Computed values

Task: estimate the ωB97M-V/SMD//B3LYP-D4 result for the cleavage of the Ge–O bond in Ge(OH)3-OH by aqueous HF (1 M etchant, 3 more waters treated explicitly, associative channel) (remark: this method missed its lab check).
Answer: gas-phase electronic energy term in the Gibbs free energy barrier ΔG‡ at 25 °C -35.4 kJ mol⁻¹, continuum solvation correction ΔΔG_solv to the free-energy barrier at 25 °C 13.7 kJ mol⁻¹, zero-point correction to the Gibbs free energy barrier at 25 °C 7.3 kJ mol⁻¹, thermal correction to ΔH‡ at 25 °C (ZPE not included) -2.9 kJ mol⁻¹ and −TΔ‡S (25 °C) 56.0 kJ mol⁻¹

Task: estimate the ωB97M-V/SMD//B3LYP-D4 result for the aqueous cleavage of the Si-N bond of SiH(NH2)2-NHSiH3 (a cluster model of hydrogen-rich nitride or polysilazane) by HF with H3O⁺ (3 further explicit waters, etchant at 1 mol/L, its parts already together, associative path) (remark: this method missed its lab check; probably overstates the barrier, as another protonated group would leave first; ωB97M-V's Si-N barriers are far below those from measured etch rates).
Answer: gas-phase electronic energy term in the Gibbs free energy barrier ΔG‡ at 25 °C 17.3 kJ mol⁻¹, continuum solvation correction ΔΔG_solv to the free-energy barrier at 25 °C 9.5 kJ mol⁻¹, zero-point correction to the Gibbs free energy barrier at 25 °C -5.3 kJ mol⁻¹, thermal correction to ΔH‡ at 25 °C (ZPE not included) -5.9 kJ mol⁻¹ and −TΔ‡S (25 °C) 10.5 kJ mol⁻¹

Q: What does ωB97M-V/SMD//B3LYP-D4 give for Si-F cleavage by H3PO4(aq) in Si(OH)3-F (1 M etchant, 3 more waters treated explicitly, associative channel) (remark: this method missed its lab check)?
A: The gas-phase electronic energy term in the Gibbs free energy barrier ΔG‡ at 25 °C is -100.3 kJ mol⁻¹, the continuum solvation correction ΔΔG_solv to the free-energy barrier at 25 °C is 97.4 kJ mol⁻¹, the zero-point correction to the Gibbs free energy barrier at 25 °C is 10.7 kJ mol⁻¹, the thermal correction to ΔH‡ at 25 °C (ZPE not included) is -7.3 kJ mol⁻¹ and the −TΔ‡S (25 °C) is 69.0 kJ mol⁻¹.

Q: What does ωB97M-V/SMD//B3LYP-D4 give for the cleavage of the Si-N bond in Si(NHSiH3)3-NH2 (Si3N4 cluster model) by aqueous F⁻ in the presence of NH4⁺ (extra explicit H2O: 3, etchant: 1 mol/L, preassociated, mechanism: associative) (remark: this method missed its lab check; ωB97M-V's Si-N barriers are far below those from measured etch rates)?
A: The gas-phase electronic energy term in the Gibbs free energy barrier ΔG‡ at 25 °C is -73.0 kJ mol⁻¹, the continuum solvation correction ΔΔG_solv to the free-energy barrier at 25 °C is 54.3 kJ mol⁻¹, the zero-point correction to the Gibbs free energy barrier at 25 °C is 9.6 kJ mol⁻¹, the thermal correction to ΔH‡ at 25 °C (ZPE not included) is 0.6 kJ mol⁻¹ and the −TΔ‡S (25 °C) is 53.6 kJ mol⁻¹.

Q: What does ωB97M-V/SMD//B3LYP-D4 give for the aqueous-phase reaction of H2O with Si(SiH3)2(OH)-SiH3 (Si cluster model) that breaks the Si-Si bond (in neat water with 3 additional explicit waters, associative route) (remark: this method missed its lab check)?
A: The gas-phase electronic energy term in the Gibbs free energy barrier ΔG‡ at 25 °C is 128.2 kJ mol⁻¹, the continuum solvation correction ΔΔG_solv to the free-energy barrier at 25 °C is -66.3 kJ mol⁻¹, the zero-point correction to the Gibbs free energy barrier at 25 °C is -0.5 kJ mol⁻¹, the thermal correction to ΔH‡ at 25 °C (ZPE not included) is -0.8 kJ mol⁻¹ and the −TΔ‡S (25 °C) is 44.6 kJ mol⁻¹.

Task: estimate the ωB97M-V/SMD//B3LYP-D4 result for aqueous Si–O hydrolysis (cluster: Si(OH)2F-OSiH3, model for: SiO2, reagent: H2O, assisting species: H2SO4) (extra explicit H2O: 3, etchant: 1 mol/L, preassociated, mechanism: associative) (remark: this method missed its lab check).
Answer: gas-phase electronic energy term in the Gibbs free energy barrier ΔG‡ at 25 °C -42.2 kJ mol⁻¹, continuum solvation correction ΔΔG_solv to the free-energy barrier at 25 °C 34.2 kJ mol⁻¹, zero-point correction to the Gibbs free energy barrier at 25 °C 12.1 kJ mol⁻¹, thermal correction to ΔH‡ at 25 °C (ZPE not included) -4.4 kJ mol⁻¹ and −TΔ‡S (25 °C) 63.9 kJ mol⁻¹

Task: estimate the ωB97M-V/SMD//B3LYP-D4 result for Ge–H bond scission by HF2⁻(aq) in the Ge(GeH3)3-H cluster model of germanium (microsolvated by 3 additional H2O, c(etchant) = 1 mol/L, direct path without an adduct) (remark: this method missed its lab check; ωB97M-V's barriers for Ge and SiGe are far above those from measured etch rates).
Answer: gas-phase electronic energy term in the Gibbs free energy barrier ΔG‡ at 25 °C 42.5 kJ mol⁻¹, continuum solvation correction ΔΔG_solv to the free-energy barrier at 25 °C 39.9 kJ mol⁻¹, zero-point correction to the Gibbs free energy barrier at 25 °C -0.8 kJ mol⁻¹, thermal correction to ΔH‡ at 25 °C (ZPE not included) 3.1 kJ mol⁻¹ and −TΔ‡S (25 °C) 50.4 kJ mol⁻¹

Q: What does ωB97M-V/SMD//B3LYP-D4 give for Si–Si bond oxidation by H2O2 in water (Si(GeH3)2(OH)-SiH3 cluster model of SiGe) (extra explicit H2O: 3, etchant: 1 mol/L, reaction type: multistep oxidation) (remark: this method missed its lab check)?
A: The gas-phase electronic energy term in the Gibbs free energy barrier ΔG‡ at 25 °C is -0.9 kJ mol⁻¹, the continuum solvation correction ΔΔG_solv to the free-energy barrier at 25 °C is 54.5 kJ mol⁻¹, the zero-point correction to the Gibbs free energy barrier at 25 °C is 1.4 kJ mol⁻¹, the thermal correction to ΔH‡ at 25 °C (ZPE not included) is -3.7 kJ mol⁻¹ and the −TΔ‡S (25 °C) is 62.1 kJ mol⁻¹.